First-principles data

ZnLa2BaSe5 (space group I4/mcm, #140), on the lattice of BaLa2ZnS5
functional: DFT-r2SCAN
remark: doubtful
static dielectric constant ε0: 16.5

ordered CdSn0.5Si0.5N2 (space group I-4, #82)
functional: DFT-HSE06
calculated direct band gap: 2.087 eV

SnSeTe (space group P63mc)
functional: r2SCAN+rVV10
DOS within ~0.2 eV of EF: 0.230 states/eV per atom

Ge3Si2C (space group P3m1)
functional: r2SCAN+SOC
DOS within ~0.2 eV of EF: 0.060 states/eV per atom

PbPdF6 (space group R-3m, #166)
functional: PBEsol0
calculated electronic band gap: 3.87 eV

B2 GaCo (space group Pm-3m, #221), +4.5% shear strain between [001] and [110]
functional: DFT-r2SCAN
⟨dNN⟩: 2.411 Å
shortest Co nearest-neighbour distance: 2.411 Å
d_max from Co to its first coordination shell: 2.515 Å

Rh2Re (space group Cmcm, #63), +1% biaxial strain in the (010) plane
functional: DFT-r2SCAN
frequency of the lowest Γ-point optical mode (negative values denote imaginary frequencies): 101.1 cm-1

In5Cu (space group P-3m1)
functional: optB88-vdW
DOS within ~0.2 eV of EF: 0.461 states/eV per atom

ZnRh2Nb (space group I4/mmm, #139)
functional: DFT-HSE06
DOS within ~0.2 eV of EF: 0.292 states/eV per atom
mean magnitude of the group velocity on the Fermi surface: 7.033 10⁵ m/s

H2AlCl5 (space group P1, #1)
functional: HSE06+D3
calculated electronic band gap: 6.86 eV

Al2BaSi2O8 (space group P-3, #147)
functional: DFT-r2SCAN
enthalpy of formation: -3.27 eV atom⁻¹
experimental value: Al2BaSi2O8 (phase not stated): formation enthalpy -4222.1 kJ/mol (298 K)

Cu2Li3Zr3 (space group P-62m, #189)
functional: PET-OMAD-S (machine-learned potential)
V/N: 18.1 Å3/atom

CsGeBr3 (space group Pnma, #62)
functional: DFT-HSE06
enthalpy of formation: -1.20 eV atom⁻¹

SnInAgTe3Se (space group P1, #1)
functional: DFT-HSE06
crystallographic density Dx: 5.638 g/cm³
⟨dNN⟩: 2.683 Å
length of lattice vector a: 6.227 Å
unit cell dimension b: 6.279 Å
cell length c: 7.426 Å
average distance d_avg from Te to the 3 nearest atoms: 2.800 Å

ZnIn2SnO6 (space group R3), -2.4% uniaxial strain along [0001]
functional: DFT-r2SCAN
static dielectric constant ε0: 13.0

RhMg2Sr (space group R3m, #160)
functional: r2SCAN+SOC
calculated electronic band gap: 0.00 eV

ZnPtLa2Si2 (space group P-6m2, #187)
functional: MS2
DOS within ~0.2 eV of EF: 0.779 states/eV per atom

Co8Ru (space group I4/mmm, #139)
functional: DFT-r2SCAN
remark: doubtful: two programs disagree under PBEsol
DOS within ~0.2 eV of EF: 0.678 states/eV per atom
spin polarisation of the electronic states near the Fermi level: -52.67 %

C2ClNO (space group P-1, #2), at 1.5 GPa
functional: PBEsol+D3(BJ)
V/N: 14.6 Å3/atom

AlCa3AsO3 (space group P6_3/mmc, #194)
functional: r2SCAN+D4
me*: 0.21 m0

KTlSn2Br6 (space group R3)
functional: DFT-PBEsol
bulk modulus B0: 19 GPa

RbCrF6 (space group R-3), -2.4% biaxial strain in the (0001) plane
functional: DFT-HSE06
magnetic moment: 0.12 Bohr magnetons per atom

CaGa3Al (space group I4mm), at 2 GPa
functional: PBEsol+D3(BJ)
DOS within ~0.2 eV of EF: 0.186 states/eV per atom

Ta2Ru2NiCo3 (space group C2/m)
functional: PET-OMat-S (machine-learned potential)
V/N: 13.1 Å3/atom

Mo2Si2C (space group P63/mmc)
functional: DFT-PBEsol
remark: without LO-TO splitting
highest-frequency Γ mode without LO–TO splitting: 617 cm-1

NbV (space group Cmmm, #65)
functional: DFT-PBEsol
V/N: 15.3 Å3/atom

LaGeN2F (space group Cmcm, #63), -1.6% uniaxial strain along [100]
functional: PET-OMat-S (machine-learned potential)
strain energy per atom: 1.550 meV per atom
σ (uniaxial, tension positive): -1.920 GPa

Ir2Mn (space group Cmmm, #65), +2.4% uniaxial strain along [010]
functional: SevenNet-l3i5 (machine-learned potential)
remark: without LO-TO splitting
highest-frequency Γ mode without LO–TO splitting: 266 cm-1

Au2VNb (space group P4/mmm, #123)
functional: DFT (LDA)
calculated electronic band gap: 0.00 eV

NiIrSi2 (space group Pmn2_1, #31)
functional: PET-OMat-S (machine-learned potential)
enthalpy of formation: -0.60 eV atom⁻¹

Ruddlesden-Popper ZrBa2O4, -1.5% biaxial strain in the (001) plane
functional: DFT-r2SCAN
calculated electronic band gap: 3.76 eV

Hg2PbMgS4 (space group I-42m, #121)
functional: PET-OMAD-S (machine-learned potential)
V/N: 26.5 Å3/atom